Computed values

Within MACE-MPA-0 (machine-learned potential), La6SbBi5 (C2/m) (-1.5% uniaxial strain along [100]) is found to have a cell volume per atom of 37 Å³/atom.

Ca1 O8 Sc4 Sr1 (Amm2, #38) was studied in DFT-PBEsol, where its CBM effective mass equals 0.78 m_0.

Within MS1, Ba2 Ge1 O6 Ti1 (P4/mmm, #123) (in the Ba₂ZrGeO₆ lattice) is found to have a lowest photon energy hν with α ≥ 10 μm⁻¹ of 2.923 eV, a power reflection coefficient at 589 nm of 20.07 %, an optical constant n at 589 nm of 2.623, an absorption index k at 589 nm of 0.003, an optical constant n at 193 nm of 2.125 and an absorption index k at 193 nm of 0.743.

Cd3 S1 Se3 Zn1 (P3m1, #156) was studied in DFT-PBEsol, where its calculated Eg equals 0.5 eV.

Within PET-MAD-S 1.6 (machine-learned potential), Hf2 N4 Ti1 Zr1 (C2/m, #12) ((100) biaxial strain, ε∥ = +3%, ε⊥ = 0) is found to have a total energy per atom referenced to zero strain of 29.61 meV per atom and an avg. in-plane stress (+ = tension) of 13.18 GPa.

Within PET-OMAD-S (machine-learned potential), CsCl-type PdAl (+0.8% (001) biaxial strain) is found to have a cell volume per atom of 14 Å³/atom.

O1 Zr3 (R3̄c, #167) was studied in r2SCAN+SOC, where its mean density of states in a window of roughly ±0.2 eV centred on EF equals 0.376 states/eV per atom.

Within DFT-PBEsol, Al1 Lu2 Nb1 O7 (Cm, #8) is found to have a ΔEf of -3.2 eV/atom.

Ti2PtSiGe (Cmmm) was studied in DFT-PBEsol (remark: doubtful: the average over energy may be far from the value at the Fermi level itself, and can even change the other way), where its mean density of states in a window of roughly ±0.4 eV centred on EF equals 0.643 states/eV per atom.

Within DFT-PBEsol, Nb1 W1 (P4/mmm, #123) is found to have a calculated Eg of 0.0 eV.

Ba3 O4 Zn1 (Amm2, #38) was studied in MS1, where its CBM effective mass equals 0.45 m_0.

Within DFT (LDA), TiMnTe4 (P-3m1) (+3% biaxial strain in the (0001) plane) is found to have a mean density of states in a window of roughly ±0.2 eV centred on EF of 0.672 states/eV per atom, a spin polarization ratio near the Fermi energy of -38.55 %, a largest on-site spin moment of 2.519 μB, a magnetocrystalline anisotropy energy E_MCA (positive favors an easy axis) of 0.320 meV per atom, a magnetocrystalline anisotropy energy per unit volume (positive values favor an easy axis) of 2.121 MJ/m³ and an orbital moment of the most magnetic element of 0.062 μB.

Al5 Te6 (C2/m, #12) (in the In₅Te₆ lattice) was studied in DFT-HSE06, where its calculated Eg equals 0.0 eV.

Within DFT-PBEsol, gamma-ZrH (+1.6% (001) biaxial strain) is found to have a mean density of states in a window of roughly ±0.2 eV centred on EF of 0.532 states/eV per atom, a total energy per atom referenced to zero strain of 2.222 meV per atom and an avg. in-plane stress (+ = tension) of 2.171 GPa.

Within DFT-PBEsol, Ga4BAs4Sb (R3m) is found to have a ΔEf of 0.0 eV/atom.

Within optB86b-vdW, Co4 Pd1 Sc5 (P4/mmm, #123) (remark: doubtful: it includes the strain energy of another functional's geometry) is found to have a ΔEf of -0.5 eV/atom.

Within HSEsol, SrPbMgH6 (P3m1) is found to have a CBM effective mass of 0.30 m_0.

Within DFT-PBEsol, Na1 O6 Sb1 Sc2 (R3, #146) is found to have an elastic stiffness coefficient c33 of 196.7 GPa, an elastic stiffness coefficient c44 of 58.73 GPa, an isotropic Poisson ratio (VRH) of 0.294, a polycrystalline longitudinal elastic wave velocity vl of 6.864 km s⁻¹, a speed of sound (shear waves, polycrystal) of 3.708 km s⁻¹ and a θD from the mean sound velocity of 535.6 K.

La3MnSb5 (P63/mcm) was studied in PET-OMat-S (machine-learned potential), where its polycrystalline shear modulus in the Voigt-Reuss-Hill approximation equals 17.15 GPa, its VRH Young's modulus equals 45.65 GPa, its elastic stiffness coefficient c11 equals 75.32 GPa, its elastic stiffness coefficient c12 equals 46.01 GPa, its elastic stiffness coefficient c13 equals 21.66 GPa and its elastic stiffness coefficient c33 equals 78.13 GPa.

Within DFT-HSE06, Cu1 Ni2 Sn1 (Fm3̄m, #225) (uniaxial [110] strain of +2%) is found to have a calculated Eg of 0.0 eV.

Rn (Im-3m) (at 3 GPa) was studied in HSE06+D3, where its calculated minimum direct band gap equals 5.733 eV.

Within PET-OMat-S (machine-learned potential), In9 Ni5 Pd1 (P31m, #157) is found to have a bulk modulus K of 91 GPa.

C8H2F4S4 (C2/m) (at 4.5 GPa) was studied in DFT (LDA), where its hole conductivity effective mass (directional harmonic mean) equals 1.375 m_0.

Within DFT-PBEsol, YAgCuZn (F-43m) is found to have a cell volume per atom of 18 Å³/atom.